SiO$_2$ on strained Si$_{0.75}$Ge$_{0.25}$(110), lattice-matched in-plane to Si, Si dangling bond (backed by three Si, a centre of the Pb family) near the interface, 0.9 Å into the Si0.75Ge0.25 from interface 1, total charge +1, reaction: Si-H → bare Si + H in a nearby bond / DFT-r2SCAN (remark: one path at one site in one model; the same calculation in HSE06 missed its lab check) / ΔE$_{TS}$ vs. neutral passivated site and a hole at the Si$_{0.75}$Ge$_{0.25}$ valence band maximum 2.77 eV / FS energy w.r.t. neutral passivated site + h⁺ at E$_{VBM}$(Si$_{0.75}$Ge$_{0.25}$) 2.08 eV
a-InGaZnO$_4$ (6.9 OH/nm²), band of the O-H stretch of hydrogen-bonded OH bonded to Ga (one mode per cell) at the reacting site before the step O-HfCl3* + H2O → O-HfCl2(OH)* + HCl (earlier: HfCl4 binds at O-H and loses Cl as HCl), supercell cross-section 1.2 nm² / r2SCAN+rVV10 (remark: such values missed their lab check in r2SCAN+rVV10; one small patch, and a learned potential made the glass; other bonds also changed, which the equation doesn't show) / harmonic vibrational frequency 3653 1/cm / harmonic frequency ω of the deuterated analog (D for H) 2659 1/cm